V<sub>Nb</sub><sup>0</sup> (next to 6 Se) in ordered NbWSe<sub>2.5</sub>Te<sub>1.5</sub> [#156] (36 atoms per supercell, pure elements as reference) was studied in rev-vdW-DF2, where its energy of formation equals 4.64 eV.